Computed values

When the (10-10) surface of Ca2RhAl3 [P63/mmc] (14.4 Å film) is calculated with r2SCAN, the ⟨dNN⟩ is 2.802 Å, the vertical distance between the film's topmost and bottommost nuclei is 12.98 Å and the minimum distance between any two atoms is 2.609 Å. When ordered Mg0.4Zn0.6S0.8Te0.2 [R3m] is calculated with HSE06, the calculated minimum vertical band gap is 1.143 eV. When the (110) face of Rh8Al [I4/mmm] (22.7 Å thick film) is calculated with HSE06 (remark: doubtful: it includes the strain energy of another functional's geometry), the E_surf is 2.21 J/m². We ran PBEsol on LaVNiP2 [I-4m2] and found that its density of electronic states g(E) within roughly 0.2 eV on either side of the Fermi level is 0.850 states/eV per atom, its spin polarization ratio near the Fermi energy is 2.48 %, its GH is 51.72 GPa, its polycrystalline Young's modulus (Hill) is 133.8 GPa, its elastic stiffness coefficient c11 is 201.1 GPa and its elastic stiffness coefficient c12 is 80.69 GPa. We ran r²SCAN+rVV10 on Co substituting for Ta in LaTaO4 [Cmc21] (1 in 4) and found that its calculated gap between the highest occupied and lowest unoccupied levels is 0.937 eV. When an isolated sheet of Te2Se [R3m] (1L) is calculated with LDA (remark: doubtful), the CBM depth below vacuum is 5.08 eV. When LaYOs4 [F-43m] is calculated with HSE06, the density of electronic states g(E) within roughly 0.4 eV on either side of the Fermi level is 0.766 states/eV per atom. We ran r2SCAN on the (001) face of CaNiIn2 [Cmcm] (15.0 Å thick film) and found that its E_surf is 1.18 J/m². When ordered Cs1.5Rb0.5AgP0.5As0.5 [Pm] is calculated with HLE16, the calculated E_gap is 1.87 eV. We ran HSE06+D3 on an isolated sheet of Nb2W2O11 [R-3m] (2L) and found that its ⟨dNN⟩ is 1.808 Å, its thickness between the outermost atoms is 17.73 Å and its mean interlayer d-spacing is 8.566 Å. When the (010) surface of Sc2V2O7 [C2/m] (8.9 Å film) is calculated with HISS, the magnetic moment is 0.18 μB/atom. When Fe substituting for In in L12 Pt3In [Pm-3m] (1 in 8) is calculated with vdW-DF2, the density of electronic states g(E) within roughly 0.4 eV on either side of the Fermi level is 0.852 states/eV per atom, the spin polarization ratio near the Fermi energy is -3.16 % and the largest local magnetic moment (spin contribution) is 3.317 μB. When the (100) face of YPdBi2 [P4/nmm] (6.9 Å thick film) is calculated with BLYP, the work function Φ is 3.76 eV. When the (100) face of Ga8Al3 [C2/m] (8.5 Å thick film) is calculated with TM (remark: doubtful: the cells may differ in a second way, such as a distortion that only some of them made, so their differences needn't come from the stated change), the work function Φ is 4.33 eV. When La2RuN3 [Immm] is calculated with HSEsol, the density of electronic states g(E) within roughly 0.4 eV on either side of the Fermi level is 0.474 states/eV per atom. When As replacing Te (site 2 of 2) in Pt3Se4Te2 [R3] (substituted fraction x = 1/8) is calculated with PET-MAD-S 1.6 (machine-learned potential) (remark: doubtful: it includes the strain energy of another functional's geometry), the substitution energy is 0.25 eV. When Ba3La6Co2Cu [P-31m] is calculated with PBEsol (remark: doubtful: the cell and its end members may not have kept one structure), the enthalpy of mixing ΔH_mix from the P-3m1 end members BaLa2Co and BaLa2Cu is -26.02 meV per atom. When S replacing N (site 3 of 6) in Hf2Zr2N3 [Cm] (substituted fraction x = 1/18) is calculated with HSE06, the substitution energy is 2.00 eV. We ran SevenNet-0 (machine-learned potential) on GdLuTi4Ir4 [Cmmm] (remark: doubtful: it relaxed to a cell whose proportions differ from the given one's by over 8%) and found that its transverse acoustic velocity vT in polycrystalline form is 1.698 km s⁻¹ and its θD from the mean sound velocity is 214.4 K. We ran r2SCAN on vanadium replacing Mo in SrMoO4 [P2_1/c] (substituted fraction x = 1/4) and found that its substitution energy is 1.02 eV. We ran LDA on PdPtAuZn [I4/mmm] and found that its density of electronic states g(E) within roughly 0.4 eV on either side of the Fermi level is 0.383 states/eV per atom. We ran r²SCAN+SOC on a neutral Ti-on-In antisite in HfTiInN [P-3m1] (32-atom cell) and found that its density of electronic states g(E) within roughly 0.4 eV on either side of the Fermi level is 0.498 states/eV per atom. When S replacing Cl (next to 1 Cu) in Cs2PdCuCl6 [I4/mmm] (substituted fraction x = 1/24) is calculated with r²SCAN+SOC, the density of electronic states g(E) within roughly 0.4 eV on either side of the Fermi level is 0.345 states/eV per atom. When a sheet of W2S2SeTe [Cm] (1 layer) is calculated with N12-SX, the calculated minimum vertical band gap is 2.074 eV. When a neutral Sc vacancy (next to 1 Se, 2 Si and 3 Te) in Sc8Si3Te4Se [R-3m] (32-atom simulation cell, with respect to the elemental phases) is calculated with r2SCAN, the defect formation energy is 2.94 eV. We ran HSE06 on Mo substituting for V in Ca2VN3 [Cmc21] (1 in 6) and found that its calculated largest energy gap near the Fermi level is 1.766 eV, its calculated gap between the highest occupied and lowest unoccupied levels is 1.277 eV, its total spin magnetic moment of the cell is 1 μB and its largest local magnetic moment (spin contribution) is 0.410 μB. When a neutral Ga vacancy (4-fold site) in La2Rh4ZnGa3 [P-4m2] (30-atom supercell) is calculated with r2SCAN (remark: doubtful: the cell's symmetry or starting geometry may have kept it from a lower structure), the density of electronic states g(E) within roughly 0.4 eV on either side of the Fermi level is 0.457 states/eV per atom. We ran PET-MAD-S 1.6 (machine-learned potential) on MgSc7Rh2Ag6 [I4mm] and found that its transverse acoustic velocity vT in polycrystalline form is 2.296 km s⁻¹ and its θD from the mean sound velocity is 287.9 K. When Te replacing As (6-fold site) in WAs2 [C2/m] (substituted fraction x = 1/24) is calculated with r2SCAN, the substitution energy is 1.48 eV. We ran r²SCAN+SOC on a neutral Cu vacancy (next to 1 Au and 11 Cu) in AuCu4 [Immm] (35-atom supercell) and found that its density of electronic states g(E) within roughly 0.4 eV on either side of the Fermi level is 0.288 states/eV per atom. When a neutral C vacancy in Hf3C2Sn [P6_3/mmc] (36-atom simulation cell, with respect to the elemental phases) is calculated with HSE06 (remark: doubtful: it includes the strain energy of another functional's geometry), the defect formation energy is 3.15 eV. We ran MACE-MPA-0 (machine-learned potential) on ZrFe4Ge2 [P4_2/mnm] and found that its ΔHf is -0.29 eV/atom.